compound	system	method	remark	result
HCO on Ru(10-15) precovered with 1.8 ethylbenzene molecules per nm²	1.69 nm² cell, PhEt: ethylbenzene	r2SCAN+rVV10//rev-vdW-DF2	the same calculation in rev-vdW-DF2 missed its lab check on clean surfaces	ΔE_f (vs. CH4(g), H2O(g), H2(g)) 0.94 eV
CH3N(CH)CH2 adsorbed on Pt(111)	-	r2SCAN+rVV10//rev-vdW-DF2	the same calculation in rev-vdW-DF2 missed its lab check	ΔE_f (vs. CH4(g), NH3(g), H2(g)) 2.39 eV
interstitial Ga near the interface of amorphous Al2O3 on amorphous InGa3Zn2O8	5.2 Å into the amorphous Al2O3 from interface 2, bonded to 4 O at charge +3, bonded to 1 O at charge +1, Fermi level at the VBM of amorphous InGa3Zn2O8, against α-Ga	HSE06	one site in one model; a hybrid's energy for a metal is a doubtful reference; not checked against measurements	formation energy for a defect charge of +3 -7.80 eV; formation energy for a defect charge of +2 -4.21 eV; formation energy for a defect charge of +1 -1.15 eV
adsorbed CH3CH2CH2 on Rh(100)	-	r2SCAN+rVV10//rev-vdW-DF2	the same calculation in rev-vdW-DF2 missed its lab check	formation energy referenced to gas-phase CH4 and H2 1.38 eV
AlH(CH3)2Cl on the Al-terminated (10-11) surface of Ni2Al3	-	RPBE//rev-vdW-DF2	the same calculation in rev-vdW-DF2 missed its lab check	formation energy referenced to solid Al and gas-phase CH4, HCl and H2 -1.06 eV
CH3CCHCCH2 adsorbed on Al-terminated NiAl(100)	-	RPBE//rev-vdW-DF2	the same calculation in rev-vdW-DF2 missed its lab check	formation energy referenced to gas-phase CH4 and H2 5.24 eV
Ru(cyclo[CCHCHCHCHCH]) adsorbed on Al/Ru-terminated RuAl(110)	-	optB88-vdW//rev-vdW-DF2	the same calculation in rev-vdW-DF2 missed its lab check; an adsorbate's ring lies on the surface, and has nearly left its metal	formation energy with Ru(s), CH4(g) and H2(g) as reference states 6.14 eV
CCH2CH2CCCHCHC adsorbed on Ir(111) with an N precoverage of 3.9 nm⁻²	A = 1.03 nm²	optB88-vdW//rev-vdW-DF2	the same calculation in rev-vdW-DF2 missed its lab check on clean surfaces	formation energy referenced to gas-phase CH4 and H2 8.17 eV; change in adsorbate binding energy from the clean surface (positive = weakened, negative = strengthened) 1.25 eV